Simulation summary

According to r2SCAN, Nb4ZnInC2 (space group P-6m2) has an average Bader volume of Nb of 14.2 Å3, an average Bader volume of Zn of 19.1 Å3, an average Bader volume of In of 23.0 Å3 and an average Bader volume of C of 11.3 Å3. At the r2SCAN+rVV10 level, KYZnSe3 (space group Cmcm) shows an average Bader volume of K of 21.5 Å3, an average Bader volume of Y of 14.9 Å3, an average Bader volume of Zn of 14.1 Å3 and an average Bader volume of Se of 36.7 Å3. At the r2SCAN level, MgNi2In2 (space group Pmmn) shows an average Bader volume of Mg of 6.0 Å3, an average Bader volume of Ni of 18.1 Å3 and an average Bader volume of In of 22.0 Å3. At the r2SCAN+rVV10 level, In2GeSe4 (space group C2/m) shows an average Bader volume of In of 17.0 Å3, an average Bader volume of Ge of 17.8 Å3 and an average Bader volume of Se of 30.6 Å3. According to r2SCAN, InGa4 (space group I4/mmm) has an average Bader volume of In of 25.1 Å3 and an average Bader volume of Ga of 19.2 Å3. According to r2SCAN, Nb2O2F3 (space group C2/c) has an average Bader volume of Nb of 10.8 Å3, an average Bader volume of O of 13.2 Å3 and an average Bader volume of F of 14.1 Å3. According to r2SCAN+rVV10, Rb3AcO3 (space group Imma) has an average Bader volume of Rb of 28.7 Å3, an average Bader volume of Ac of 26.2 Å3 and an average Bader volume of O of 19.3 Å3. According to r2SCAN+rVV10, Cs2LuP2S7 (space group C2) has an average Bader volume of Cs of 36.8 Å3, an average Bader volume of Lu of 14.4 Å3, an average Bader volume of P of 10.3 Å3 and an average Bader volume of S of 29.9 Å3. At the r2SCAN level, Ti2Pd8Zn (space group C2/m) shows an average Bader volume of Ti of 9.4 Å3, an average Bader volume of Pd of 16.7 Å3 and an average Bader volume of Zn of 11.9 Å3. At the r2SCAN level, SrCaMgAl (space group F-43m) shows an average Bader volume of Sr of 22.2 Å3, an average Bader volume of Ca of 17.2 Å3, an average Bader volume of Mg of 33.0 Å3 and an average Bader volume of Al of 49.4 Å3. At the r2SCAN level, Zr4GaC2As (space group P-6m2) shows an average Bader volume of Zr of 13.5 Å3, an average Bader volume of Ga of 25.9 Å3, an average Bader volume of C of 15.3 Å3 and an average Bader volume of As of 23.4 Å3. According to r2SCAN, Sc5ZrAl4 (space group P4/mmm) has an average Bader volume of Sc of 13.0 Å3, an average Bader volume of Zr of 30.6 Å3 and an average Bader volume of Al of 26.4 Å3.